First-principles data

Q: What does PET-OMAD-S+D3(BJ) (machine-learned potential) give for tetragonal CaMgSe2 (#123)?
A: The elastic constant C44 is 29.22 GPa, the Poisson's ratio (Hill average) is 0.238, the longitudinal speed of sound in a polycrystal is 5.245 km/s, the transverse speed of sound in a polycrystal is 3.076 km/s and the elastic Debye temperature is 362.5 K.

Q: What does SevenNet-0 (machine-learned potential) give for rhombohedral PdCu2Sn4 (#166)?
A: The elastic constant C44 is 20.44 GPa, the Poisson's ratio (Hill average) is 0.410, the longitudinal speed of sound in a polycrystal is 3.355 km/s, the transverse speed of sound in a polycrystal is 1.311 km/s and the elastic Debye temperature is 160.0 K.

Q: What does HSE06 give for cubic HfFe5 (#216)?
A: The elastic constant C44 is 90.42 GPa, the largest spin moment on one atom is 3.165 μB, the Poisson's ratio (Hill average) is 0.263, the longitudinal speed of sound in a polycrystal is 5.416 km/s, the transverse speed of sound in a polycrystal is 3.073 km/s and the elastic Debye temperature is 423.5 K.

Task: estimate the SevenNet-l3i5 (machine-learned potential) result for tetragonal LiCo2P2 (#139).
Answer: elastic constant C44 44.03 GPa, Poisson's ratio (Hill average) 0.310, longitudinal speed of sound in a polycrystal 6.334 km/s, transverse speed of sound in a polycrystal 3.321 km/s and elastic Debye temperature 479.4 K

Q: What does PBEsol give for hexagonal LiCuS (#187)?
A: The elastic constant C44 is 1.72 GPa and the Poisson's ratio (Hill average) is 0.415.

Task: estimate the PBEsol result for cubic IrNiCuAl (#216).
Answer: elastic constant C44 128.9 GPa, Drude plasma energy (mean over directions) 4.991 eV, resistivity times mean free path, ρλ (mean over directions) 11.62 10⁻¹⁶ Ω m² and Poisson's ratio (Hill average) 0.358

Q: What does MACE-MPA-0 (machine-learned potential) give for rhombohedral Mo2Ru4IrAl (#166)?
A: The elastic constant C44 is 90.88 GPa, the Poisson's ratio (Hill average) is 0.342, the longitudinal speed of sound in a polycrystal is 6.359 km/s, the transverse speed of sound in a polycrystal is 3.114 km/s and the elastic Debye temperature is 425.8 K.

Q: What does PET-OMAD-S (machine-learned potential) give for tetragonal Y3Ag2In (#123)?
A: The elastic constant C44 is 38.28 GPa, the Poisson's ratio (Hill average) is 0.326, the longitudinal speed of sound in a polycrystal is 3.784 km/s, the transverse speed of sound in a polycrystal is 1.922 km/s and the elastic Debye temperature is 222.8 K.

Task: estimate the PET-MAD-S 1.6 (machine-learned potential) result for tetragonal ordered Mg0.2Hg0.8Se (#119).
Answer: elastic constant C44 20.42 GPa, Poisson's ratio (Hill average) 0.370, longitudinal speed of sound in a polycrystal 3.025 km/s, transverse speed of sound in a polycrystal 1.374 km/s and elastic Debye temperature 150.0 K

Q: What does PET-MAD-S 1.6 (machine-learned potential) give for ZnSc2Zr (P4/mmm)?
A: The elastic constant C44 is 51.73 GPa, the Poisson's ratio (Hill average) is 0.274, the longitudinal speed of sound in a polycrystal is 4.839 km/s, the transverse speed of sound in a polycrystal is 2.702 km/s and the elastic Debye temperature is 322.4 K.

Task: estimate the PET-OMat-S (machine-learned potential) result for hexagonal NaCuS (#194).
Answer: elastic constant C44 14.64 GPa, Poisson's ratio (Hill average) 0.282, longitudinal speed of sound in a polycrystal 4.679 km/s, transverse speed of sound in a polycrystal 2.577 km/s and elastic Debye temperature 324.8 K

Q: What does PET-MAD-S 1.6+D3(BJ) (machine-learned potential) give for AgCu2PSe4 (I-42m)?
A: The elastic constant C44 is 22.01 GPa, the Poisson's ratio (Hill average) is 0.363, the longitudinal speed of sound in a polycrystal is 3.998 km/s, the transverse speed of sound in a polycrystal is 1.853 km/s and the elastic Debye temperature is 224.0 K.